DFT results

monoclinic HfO2 [P21/c, no. 14], point defect Ti_i, charge +3, spin 1/2, about C1 symmetry, nucleus: Ti with 6 O at 1.89 to 2.67 Å and 2 Hf at 2.57 to 2.69 Å, part of the defect and with the most spin by DD-PBE0 on HSE06 geometries → atomic spin population (Voronoi partitioning) 0.738 electrons
4H-SiC, point defect W_Si, 4H polytype, charge -1, spin 3/2, on the hexagonal site of Si, about C3v symmetry, nucleus: W with 4 C at 2.03 to 2.09 Å, part of the defect and with the most spin by PBEsol on HSE06 geometries (remark: a mean over unlike nuclei or directions) → atomic spin population (Voronoi partitioning) 1.409 electrons